r²SCAN run on Nb3Ni2Si (Imma), (103) surface, no spin finished: surface formation energy = 2.56 J m⁻²